DFT results

Formula; Symmetry; Case; Method; Remark; Relative decrease in lattice thermal conductivity κL at 300 K [%]; Increase in thermal resistivity at 300 K [m K/kW]
4H-silicon carbide; P6₃mc; boron interstitial, 4H, q = +1, n_def = 1×10²⁰ cm⁻³, without phonon-carrier scattering, isotropic average; HSE06 (partly with r²SCAN force constants) + T-matrix and Boltzmann transport; "the same calculation in r2SCAN missed its lab check on dopants that give free carriers; the defect's scattering is probably a little low; from a small supercell, whose images affect the defect strongly"; 39; 1.4